[r²SCAN] In-Ga-Zn oxide (amorphous, 5:1:3 metal atomic ratio), In atom (neighbours O at 2.13, 2.18, 2.19, 2.20 and 2.60 Å; nearest metal Zn at 3.06 Å; 2.04 Å from the defect) with the most spin in its sphere at an O vacancy with one H 2.4 Å away (charge 0; as H on metal; the missing O was bonded to 2 In, 1 Ga and 1 Zn; the metals nearest to the vacant site are In at 2.0 Å, In at 2.0 Å, In at 2.6 Å, In at 3.3 Å and Ga at 3.5 Å) (remark: not checked against measurements; a learned potential made the glass; the structure isn't a minimum in HSE06; it may ionize in a larger cell; this method's Ga and In couplings were 30 to 70% too small in two measured radicals; the isotropic part lacks core polarization; this form is never the stable one in HSE06): isotropic ¹¹⁵In HFCC = 2819 MHz, ¹¹⁵In A-tensor principal value (smallest by absolute value) = 2772 MHz, ¹¹⁵In hyperfine interaction along the principal axis of second-strongest coupling = 2773 MHz, ¹¹⁵In hyperfine coupling tensor principal component (largest in magnitude) = 2913 MHz
[rev-vdW-DF2] RuCl4* → RuCl3* + Cl* on Ru(0001) precovered with 9.8 O/nm², 1.02 nm² cell (remark: this method missed its lab check on clean surfaces' barriers): activation energy from the adsorbed reactant = 0.43 eV, apparent activation barrier, referenced to the gas-phase reactant = -2.17 eV, transition-state energy relative to that on the clean surface, both referenced to the gas phase = 3.74 eV
[r2SCAN on r2SCAN+rVV10 geometries] dehydrated a-SiO2 surface carrying free OH groups (1.4 per nm²) alongside strained, exposed Si atoms, C atom (bonded to 3 H and C; one of 6 alike) of intact adsorbed SiH2(NHtBu)2, coverage 0.69 per nm² (remark: one small patch, and a learned potential made the glass; the surface is metastable, as it has a lower form): Bader atomic charge q(C) in the electronic ground state = 0.00 e, Bader charge on core-ionised C, counting the hole's positive charge = -1.12 e, Bader electrons gained by the adsorbate upon core-hole creation (overestimates the charge transfer) = 0.08, spread of the C 1s initial-state shifts across like atoms (highest minus lowest) = 0.71 eV
[PBEsol ΔSCF on r2SCAN+rVV10 geometries] symmetrically dimerized bare diamond(100)(2×1) surface, Si atom (in C4H12NSi; bonded to N and 2 C, and to C of the surface) of reacted SiMe3(NMe2) (split into C4H12NSi (on C) and CH3 (on C)), coverage 0.99 per nm² (remark: its lab check passed, but had no case like this; other products may be lower): Si 2p3/2 BE (vs. E_vac of the adsorbate-free surface, one-point calibration to experiment) = 106.36 eV